According to a mean-field microkinetic model on rev-vdW-DF2 (worse than guessing on published processes), the W((CH₃)₃CN)2(N(CH₃)₂)2/Al(CH₃)₃ thermal ALD process for W on W(110) (doses: 10 Pa for 2 s then 100 Pa for 10 s, with 5 s purges) (remark: this model missed its lab check; the model has no sink for the precursor's carbon, so any that stays limits growth; no growth of W, with solid C favoured; that may be false, as this functional puts deposition too far uphill) has a net growth per cycle (GPC) of W at 100 °C of 0.00 atoms/nm², a net growth per cycle (GPC) of W at 200 °C of 0.00 atoms/nm², a net growth per cycle (GPC) of W at 300 °C of 0.00 atoms/nm² and a net growth per cycle (GPC) of W at 400 °C of 0.00 atoms/nm².
According to r²SCAN+rVV10, S_O near the a-Al₂O₃/monolayer MoS₂ interface (6.6 Å into the amorphous Al2O3 from interface 1, at a site bonded to 3 Al, Fermi level at the VBM of monolayer MoS2, against orthorhombic S8 and O2 molecules) (remark: one site in one model; includes a wider rearrangement of the stack; not checked against measurements) has an E_f (q = +2) of 3.32 eV.
At the DFT-r2SCAN level, interstitial H in amorphous Sn-Zn-O with an Sn/Zn atomic ratio of 1/1 (155-atom sample no. 2) (remark: a learned potential made the glass; the activation energy is too high, to judge by measurements on In-Ga-Zn oxides) shows a migration energy for long-range transport measured from the global-minimum site, charge state +1 of 1.14 eV.
According to r²SCAN ΔSCF on HSE06 geometries, a Ga atom (bonded to 3 N at 1.90 Å; 2.1 Å from the defect's centre; 0.9 Å into the GaN from the interface at the Ga face (0001) of GaN) at an N vacancy with added H (charge +2; 1.4 Å into the GaN from the interface at the Ga face (0001) of GaN) in a stack of coherently strained Al₀.₂₅Ga₀.₇₅N on GaN(0001) (remark: atoms' shifts narrowly missed their lab check; one small model of the interface; the alloy is an ordered stand-in; the passivant doesn't stay bonded at the defect) has a change in the same atom's Ga 2p binding energy on introducing the defect of 1.31 eV.
According to PBEsol ΔSCF on r²SCAN geometries, Li on Be's site next to a vacancy of O in wurtzite BeO (space group P63mc) (charge +1, atom: O with 3 Be at 1.58 to 1.60 Å and 1 Li at 1.77 Å, 1.8 Å from the defect) (remark: such values missed their lab check) has an O 1s XPS chemical shift relative to the defect-free host of -0.35 eV.
According to rev-vdW-DF2//r²SCAN+rVV10, the reaction Al(CH3)* + 2 F* → Al vacancy + AlF2(CH3)(g) at a top Al atom (originally bonded to 3 F and 3 O) on surface-fluorinated α-Al₂O₃(0001), 10.2 F nm⁻² (in a rebuilt form of the surface, 1.37 nm² cell) (remark: not checked against measurements; a state may be metastable; the surface has many rebuilt forms, and lower ones may exist) has an energy required for desorption of the etch product of 3.91 eV.
According to rev-vdW-DF2, the reaction Ir(MeCp)(chd)* → Ir(chd)* + (MeCp)* on Ir(211) precovered with 5.5 H per nm² (1.82 nm² cell, chd: 1,3-cyclohexadiene) (remark: this method missed its lab check on clean surfaces' barriers; an adsorbate's ring lies on the surface, and has nearly left its metal) has a forward activation barrier from the adsorbed reactant of 0.18 eV.
At the HSE06 on r²SCAN geometries level, an O atom (bonded to 1 In and 2 Ga; 3.31 Å from the defect) at interstitial H (charge -1; as a hydroxyl; nearest metals Ga at 2.6 Å, Ga at 2.6 Å, Ga at 2.7 Å, Ga at 2.8 Å and Ga at 3.0 Å) in a-InGaO (In:Ga = 1:5) (remark: such values missed their lab check; a learned potential made the glass; metals trap two of the electrons, and in HSE06 such forms are almost never as stable as charge +1; includes a lasting rearrangement of the glass) shows a C_Q(¹⁷O) of 6.22 MHz.
According to rev-vdW-DF2//r²SCAN+rVV10, the removal of one surface atom as Al(g) on S/Al(100) with 0.8 S atoms nm⁻² adsorbed on the originally clean surface (1.27 nm² cell) (remark: not checked against measurements; an upper bound) has a removal energy at the easiest site found, with any ligands taken from the surface of 3.38 eV.
At the rev-vdW-DF2 level, the reaction H2O* + I* → HI* + OH* on Al/Cu-terminated θ-CuAl2(101) shows an oxygen-hydrogen distance in the activated complex (bond being broken) of 1.58 Å, a TS H···I distance (bond formation) of 1.72 Å, a transition-state imaginary-mode wavenumber with immobile slab atoms, sign dropped of 51 cm⁻¹, a net charge on the adsorbate at the saddle point (Bader partitioning) of -0.83 e and a ΔE_ZPE‡ for the forward reaction of -0.13 eV.
According to DFT-r2SCAN, ordered As-for-P substitution (1 per 8 P sites) in InP (space group F4̄3m) (neutral In8P7As cell of symmetry F-43m, in tension along [111], other stresses relaxed) has a strain energy at 1% tensile strain of 0.9 meV/atom, a strain energy at 2.5% tensile strain of 5.5 meV/atom, a strain energy at 5% tensile strain of 21.7 meV/atom, a strain energy at 7.5% tensile strain of 47.7 meV/atom, a strain energy at 10% tensile strain of 82.3 meV/atom and a strain energy at 12.5% tensile strain of 123.6 meV/atom.
According to rev-vdW-DF2, the reaction Al(CH3CH(CH2)CH3)3* → Al(CH3CH(CH2)CH3)2* + CH3CH(CH2)CH3* on Al-terminated RuAl(100) precovered with 1.9 tmm per nm² (1.61 nm² cell, tmm: trimethylenemethane) (remark: this method missed its lab check on clean surfaces' barriers) has a forward activation barrier from the adsorbed reactant of 0.80 eV.
At the DFT-HSE06 level, C_O-N_O in ordered Hf₀.₅Zr₀.₅O₂ (space group Pc) (polar orthorhombic phase, Hf and Zr in alternate (001) planes, charge 0, spin 1/2, on the O site with 2 Hf and 2 Zr at a mean 2.19 Å and the O site with 2 Hf and 2 Zr at a mean 2.19 Å, about C1 symmetry, nucleus: O with 2 Zr at 2.03 to 2.18 Å and 1 Hf at 2.10 Å, 2.73 Å from the atom with the most spin) shows a smallest-magnitude principal value of the ¹⁷O hyperfine tensor of -4.68 MHz, an oxygen-17 hyperfine interaction tensor eigenvalue with the middle absolute value of -4.73 MHz, a ¹⁷O A-tensor eigenvalue of largest magnitude of -16.9 MHz and a core-polarization contribution to the ¹⁷O isotropic hyperfine coupling constant of 2.99 MHz.
According to r²SCAN-D4//ωB97X-D3(BJ), the gas-phase protolysis TaF4I + HI → TaF3I2 + HF (remark: the same calculation in ωB97M-V missed its lab check on activation energies; the saddle lies below the separated products) has an activation enthalpy at 298 K relative to the separated reactants on the singlet surface of 23.1 kJ mol⁻¹.
According to HSE06 (relaxed in HSE06), interstitial H in amorphous In-Ga-Sn-Zn oxide (In:Ga:Sn:Zn = 2:1:1:2) (145-atom sample no. 3, Fermi level at the conduction band minimum, against ½H2) (remark: a learned potential made the glass; not checked against measurements) has an E_f at the most stable site (q = +1) of -0.93 eV and a most-stable-site formation energy (charge -1, only hydridic H counted at -1) of 0.49 eV.
At the CCSD(T)//ωB97X-D3(BJ) level, the gas-phase ion-pair formation e⁻ + InCpMe2 → InCpMe⁺ + CH3⁻ + e⁻ (remark: not checked against measurements) shows a thermochemical reaction threshold ΔE(0 K) of 8.29 eV.